F-43m CdSe(110) on Pm-3m Mg3NF3(100) was studied in r2SCAN+rVV10, where its work of separation W_sep equals 0.570 J/m², its d_min (film–substrate) equals 2.41 Å and its interface dipole barrier equals 1.44 eV.

Within HSE06 + spin-orbit coupling, the Ge₀.₈₇₅Si₀.₁₂₅/Ge₀.₈₄₃₇₅Si₀.₁₅₆₂₅ interface on a (001) Si₀.₃₇₅Ge₀.₆₂₅ substrate is found to have a conduction band discontinuity ΔEc (positive if higher in the second layer) of -0.0139 eV, a valence band discontinuity ΔEv (positive if higher in the first layer) of 0.0332 eV, a calculated Eg(first layer) of 0.834 eV and a calculated Eg(second layer) of 0.853 eV.

a Cu(001) coating on MgO(001) was studied in r2SCAN+rVV10, where its film–substrate separation equals 2.56 Å.

P-3m1 MgCl2(0001) on I-4 InPS4(100) was studied in r2SCAN+rVV10, where its work of separation W_sep equals 0.110 J/m², its d_min (film–substrate) equals 3.45 Å and its interface dipole barrier equals 0.0246 eV.

the Ga₀.₃₁₂₅In₀.₆₈₇₅As/InP₀.₇₅As₀.₂₅ interface on a (001) In₀.₇₅Al₀.₂₅As substrate was studied in HSE06 + spin-orbit coupling, where its conduction band discontinuity ΔEc (positive if higher in the second layer) equals 0.315 eV, its valence band discontinuity ΔEv (positive if higher in the first layer) equals 0.291 eV, its calculated Eg(first layer) equals 0.405 eV and its calculated Eg(second layer) equals 1.01 eV.

LiF(100) [Fm3̄m]/PrOI(001) [P4/nmm] was studied in r2SCAN+rVV10 with HSE06 band edges (remark: 4f levels left out), where its valence band discontinuity ΔEv (positive if higher in the film) equals -2.62 eV and its conduction band discontinuity ΔEc (positive if higher in the film) equals 4.91 eV.

Pm-3m LaSn3(110) on P63/mmc WS2(0001) was studied in r2SCAN+rVV10, where its d_min (film–substrate) equals 3.10 Å and its interface dipole barrier equals -1.03 eV.

Within r2SCAN+rVV10, a ZnPdF₆(0001) [R3̄]/CaPtF₆(011̄2) [R3̄] stack is found to have a work of separation W_sep of 0.348 J/m², a d_min (film–substrate) of 2.03 Å and an interface dipole barrier of 0.501 eV.

Within r2SCAN+rVV10, R-3m PtTe(0001) on P63/mmc Ti2AlC(0001) is found to have a work of separation W_sep of 2.71 J/m², a d_min (film–substrate) of 2.62 Å and a contact potential difference Φ(film) − Φ(substrate) of 0.00474 eV.

a VS₂ contact to 1L phosphorene was studied in r2SCAN+rVV10 with HSE06 band edges (remark: this method failed a lab check: a barrier's change between two contacts, against spectra), where its barrier height ΦBn equals 1.29 eV and its barrier height ΦBp equals 0.227 eV.

the HfSiO₄–Pt₃Ga interface was studied in r²SCAN (remark: a learned potential made the glass), where its vacuum WF of the gate electrode with the dielectric removed equals 5.05 eV and its work of separation W_sep without relaxation equals 0.733 J/m².

Within r2SCAN+rVV10 with HSE06 band edges, ZrO₂(111) [Fm3̄m]/In₄Sn₃O₁₂(011̄) [P1̄] is found to have a valence band discontinuity ΔEv (positive if higher in the film) of 0.358 eV and a conduction band discontinuity ΔEc (positive if higher in the film) of 2.57 eV.

Within r²SCAN, ZrSi on Si(001) is found to have a specific interfacial energy of 1.62 J/m².

F-43m ZnS(110) on F-43m BP(110) was studied in r2SCAN+rVV10, where its work of separation W_sep equals 1.03 J/m², its d_min (film–substrate) equals 1.94 Å and its interface dipole barrier equals -1.08 eV.

Within r2SCAN+rVV10 with HSE06 band edges, a Re(0001) coating on CaWO₄(001) is found to have a barrier height ΦBn of 1.42 eV.

Within G0W0 with the Bethe-Salpeter equation (from r2SCAN), Sr2BeSi2O7 (space group P-421m) (remark: estimated for the indirect exciton, with the direct one at 7.58 eV) is found to have a calculated optical bandgap at the G0W0/BSE level of 7.36 eV.

Within r2SCAN+rVV10, an Au(110) [Fm3̄m]/ZnPdF₆(123̄2) [R3̄] stack, coincidence cell 2 is found to have a d_min (film–substrate) of 2.15 Å and an interface dipole barrier of -2.90 eV.

PbF₂(110) [Fm3̄m]/HgCdTe₂(100) [P4̄m2] [zincblende (110)] was studied in r2SCAN+rVV10 with HSE06 band edges, where its valence band discontinuity ΔEv (positive if higher in the film) equals -2.72 eV and its conduction band discontinuity ΔEc (positive if higher in the film) equals 2.28 eV.

Within HSE06 + spin-orbit coupling, the In₀.₅Al₀.₀₆₂₅Ga₀.₄₃₇₅As/Al₀.₆₂₅Ga₀.₃₇₅As₀.₃₇₅Sb₀.₆₂₅ interface on a (001) InP substrate is found to have a conduction band discontinuity ΔEc (positive if higher in the second layer) of 0.935 eV, a valence band discontinuity ΔEv (positive if higher in the first layer) of -0.292 eV, a calculated Eg(first layer) of 0.742 eV and a calculated Eg(second layer) of 1.38 eV.

Fd-3m MgAl2O4(110) on P-4m2 Ga2AsP(100) [zincblende (110)] was studied in r2SCAN+rVV10, where its work of separation W_sep equals 1.16 J/m², its d_min (film–substrate) equals 1.93 Å and its interface dipole barrier equals -1.16 eV.

Within r2SCAN+rVV10, Pnma CaZrO3(010) on P4mm PbTiO3(100) is found to have a work of separation W_sep of 2.93 J/m², a d_min (film–substrate) of 1.91 Å and an interface dipole barrier of -1.57 eV.

Within r2SCAN+rVV10 with HSE06 band edges, TiO₂(100) [P4₂/mnm]/BaZrO₃(100) [Pm3̄m] is found to have a valence band discontinuity ΔEv (positive if higher in the film) of -0.388 eV and a conduction band discontinuity ΔEc (positive if higher in the film) of -1.69 eV.

Te(101̄0) [P3₁21]/ZrO₂(110) [Fm3̄m] was studied in r2SCAN+rVV10 with HSE06 band edges, where its valence band discontinuity ΔEv (positive if higher in the film) equals 2.03 eV and its conduction band discontinuity ΔEc (positive if higher in the film) equals -2.56 eV.

Within r2SCAN+rVV10, a Hf₃Te₂(001) [I4/mmm]/NaCl(100) [Fm3̄m] stack is found to have a d_min (film–substrate) of 3.56 Å and an interface dipole barrier of 0.0186 eV.